First-principles data

Compound; Space group; Case; Method; Remark; Result
diamond cubic Si; Fd-3m; Sb_Si–Cᵢ complex, charge 0, Cs symmetry, local vibrational mode: the 3rd highest of 3, mostly of atoms other than the defect's C; HSE06 at r2SCAN's lattice; -; ω_harm (64-site cell, 1 k-point) 548 cm-1
β-Si3N4(0001) with 6.0 NH2 and 6.0 NH per nm²; -; loss peak (mostly the scissor of NH2 bonded to Si) in the infrared difference spectrum (after less before, reacting groups only, field normal to the surface, 20 cm-1 line width) of the step N-H* + Hf(MeCp)2Me(OMe) → N-Hf(MeCp)2(OMe)* + CH4, 1.5 nm² cell; r2SCAN+rVV10; "such values missed their lab check in r2SCAN+rVV10; the product may have lower forms"; harmonic wavenumber 1536 cm-1
monoclinic HfO₂; P2₁/c; Nᵢ–Nᵢ complex, charge +4, Ci symmetry, local vibrational mode: the highest of 5, shared by the defect's N and N; r²SCAN; its lab check passed, but had no case like this; "harmonic wavenumber 1028 cm-1; vibrational frequency in the harmonic approximation with both defect N atoms labeled as ¹⁵N rather than ¹⁴N 1000 cm-1"
α-cristobalite SiO2(101) with 4.9 single silanols per nm²; -; gain peak (mostly the O-H stretch of hydrogen-bonded OH bonded to Si) in the infrared difference spectrum (after less before, reacting groups only, field normal to the surface, 20 cm-1 line width) of the step O-HfCl3* + N2H4 → O-HfCl2(NHNH2)* + HCl (earlier: HfCl4 binds at O-H and loses Cl as HCl), 1.6 nm² cell; r2SCAN+rVV10; "such values missed their lab check in r2SCAN+rVV10; the product may have lower forms"; harmonic wavenumber 3273 cm-1
4H-SiC; -; Cᵢ–Nᵢ complex, 4H polytype, charge -1, C1 symmetry, local vibrational mode: the 3rd highest of 7; PBEsol at r2SCAN's lattice; -; harmonic wavenumber 1068 cm-1
hydroxylated α-Al2O3(0001), with 15.3 bridging OH per nm²; -; "band of the skeletal bend at Al bonded to six O (mixed with the antisymmetric Al-O stretch of O bonded to two Al and Hf; skeletal bend at Hf bonded to six O; one mode per cell) at the reacting site after the step O-H* + Hf(OMe)4 → O-Hf(OMe)3* + MeOH, 1.4 nm² cell"; r2SCAN+rVV10; "such values missed their lab check in r2SCAN+rVV10; the product may have lower forms; less sure, as it couples to atoms that were held"; "harmonic wavenumber 636 cm-1; harmonic freq. (deuterated, H → D) 626 cm-1"